DFT results

Crystal  Symmetry  Functional  Remark  Total-energy difference E − E_P21/c [meV/atom]
Se2 Zr1  P42/nmc  optB88-vdW  -  172.4
Ca1 O6 Sr2 W1  Pmmn  TPSS  doubtful: it includes the strain energy of another functional's geometry  58.95
anatase HfO2  I41/amd  DFT (PBE)  -  1.02
O2 Ti1  P42/nmc  r2SCAN meta-GGA  -  80.59